DFT results

We ran PBE+D3(BJ) on trigonal Se (biaxially strained by +2% in the (0001) plane) (remark: doubtful) and found that its mean clamped-ion dielectric constant is 18.18 and its static refractive index n(0) averaged over directions is 4.264. In the lab, unstrained Se (trigonal, P3121) shows an electronic permittivity of 12.8 (along c) and a refractive index of 2.79 (single crystal, at 1060 nm, in the basal plane, 296 K). We ran PBEsol on TiO2 in P3221 and found that its mean clamped-ion dielectric constant is 3.664, its static refractive index n(0) averaged over directions is 1.914, its birefringence (ne − no) is 0.036 and its lowest q = 0 optical phonon frequency ν_opt (minus sign if imaginary) is 22.62 cm-1. Measurements on TiO2 (phase not stated) find a refractive index of 2.5 (powder). Measurements on TiO2 (rutile, P42/mnm) find an electronic permittivity of 7 and a size of the birefringence of 0.287 (at 589 nm).